Computed values

Q: What does transition-state theory on HSE06-D3(BJ)//r2SCAN+rVV10 give for Mo(CO)6 adsorbed on 4H-SiC(0001), with one OH on each top Si atom (0.98 nm² cell) (remark: not checked against measurements; on the hexagonally stacked one of this polytype's two terraces)?
A: The log10 of the rate constant of molecular desorption in s⁻¹ (150 °C) is 12.6.